Calculated properties

CoOF [Pmn21] by r2SCAN+U -> calculated band gap 1.7 eV
hexagonal Gd5Pb3 [P6_3/mcm] by r2SCAN -> calculated band gap 0.0 eV
rhombohedral AgNbF6 [R-3] by r2SCAN+rVV10 -> calculated band gap 2.9 eV
K2MgH4 [I4/mmm] by HSE06 -> calculated band gap 4.5 eV
orthorhombic lutetium orthoaluminate [Pnma] by HSE06 -> calculated band gap 7.7 eV
rhombohedral Mg3Al2Se6 [R3] by HSE06 -> calculated band gap 3.1 eV
cubic CaCuBi [F-43m] by r2SCAN -> calculated band gap 0.0 eV
tetragonal barium hexafluorophosphate [P-4m2] by HSE06 -> calculated band gap 10.1 eV
orthorhombic NaHgAsO4 [Cmcm] by HSE06 -> calculated band gap 3.0 eV
orthorhombic TaWB2 [Amm2] by r2SCAN -> calculated band gap 0.0 eV
tetragonal Cd2MnTe3 [I-4m2] by HSE06 -> calculated band gap 2.1 eV
CsCdAs [P4/nmm] by r2SCAN+rVV10 -> calculated band gap 0.5 eV
coesite (SiO2) [C2/c] by r2SCAN -> calculated band gap 6.5 eV [experiment: SiO2 (quartz, P3121): band gap = 9.0 eV (approximate)]
Na3InZrSiO4(PO4)2 [Cc] by HSE06 -> calculated band gap 5.8 eV
orthorhombic La3N2Cl3 [Cmmm] by HSE06 -> calculated band gap 3.0 eV
Ca2Ru2O7 [Fd-3m] by r2SCAN -> calculated band gap 0.1 eV